DFT results

ScSb (scandium monoantimonide) [Fm-3m] (at 16 GPa) was studied in PBEsol, where its calculated band gap equals 0.00 eV.
NbBiSr2O6 [Pmm2] was studied in HSE06@PBE, where its calculated band gap equals 2.80 eV.
Within PBE0@PBE, HfGeSi2O8 [Pm] (biaxial ε_∥ = +3%, (010) plane) is found to have a calculated band gap of 4.40 eV.
Within GW (G0W0@LDA), K3TeF [Pm-3m] is found to have a calculated band gap of 3.99 eV.
Within PBE0@PBE, PbMgSeTe [P3m1] is found to have a calculated band gap of 1.98 eV.
ScLa [P4/mmm] (biaxial ε_∥ = +2%, (001) plane) was studied in PBEsol, where its calculated band gap equals 0.00 eV.
HfAl2BaO6 [P2_1/m] was studied in HSE03, where its calculated band gap equals 3.54 eV.
Measurements on CaCl2 (Pnnm) find a band gap of 10.5 eV (single crystal, XPS and quantum yield). CaCl2 (calcium dichloride) [Fm-3m] was studied in GW (G0W0@PBE), where its calculated band gap equals 7.62 eV.
Within PBEsol, Pb2ScSbO6 [P4/mmm] (ordered, space group P4/mmm, 33% unlike pairs) is found to have a calculated band gap of 1.45 eV.
In the lab, unstrained BN (hexagonal (α-BN), P63/mmc) shows a band gap of 6.0 eV (approximate). h-boron nitride [P6_3/mmc] (biaxial ε_∥ = -2.25%, (0001) plane) was studied in PBE0, where its calculated band gap equals 5.73 eV.
Within PBE, AlBiO3 [P4mm] is found to have a calculated band gap of 1.98 eV.
Measurements on unstrained CuI (F-43m) find a band gap of 3.0 eV (approximate). Within GW (G0W0@PBEsol), gamma-copper monoiodide [F-43m] (biaxial ε_∥ = -2.25%, (111) plane) is found to have a calculated band gap of 2.17 eV.